DFT results

compound & symmetry & method & remark & highest-frequency Γ mode without LO–TO splitting [cm^-1] \\
\hline
Zr$_4$NiCu & P4/mcc, no. 124 & PET-OMat-S (machine-learned potential) & without LO-TO splitting & 222 \\